At the rev-vdW-DF2 level, Mo(110) slab carrying adsorbed Mo(cyclo[C(CHCH3)CHCHCHCHCH]) shows an intramolecular Mo–H bond length of the adsorbed species of 2.12 Å.